DFT results

DFT (r2SCAN) predicts that Sb3Al on an amorphous Al2O3 substrate (remark: a learned potential made the glass; this method failed a lab check: effective work function on HfO₂) has an effective workfunction Φ_eff of 4.303 eV.

DFT (r2SCAN) gives largely disordered Y3Pd on amorphous ZrO2 with 7 O/nm² between them (remark: a learned potential made the glass; this method failed its lab check) an effective workfunction Φ_eff of 3.529 eV.